Calculated properties

compound, space group, system, theory, remark, result
SnGeSi10, "Cm, No. 8", -, PBE, -, a-axis length 20.53 Å; length of lattice vector b 3.946 Å; cell parameter along the c axis 6.845 Å; mass per unit volume 2.998 g cm⁻³; average nearest-neighbor distance 2.380 Å; lattice angle β of the conventional cell 109.4 deg
Mg4GeSiO8, "P3m1, No. 156", "+3% equibiaxial strain in (0001), other strain components zero", PBE, -, average nearest-neighbor distance 1.842 Å; shortest bond length from Mg to its first coordination sphere 2.089 Å; distance from Mg to its farthest first-shell neighbor 2.380 Å
Sr2ZrSnO6, "P4/mmm, No. 123", at the lattice parameters of Sr2RuSnO6, LDA, -, computed Eg 4.6 eV
HfSnN2Cl2, -, freestanding sheet, PBEsol, doubtful, valence band maximum below the vacuum level 7.0 eV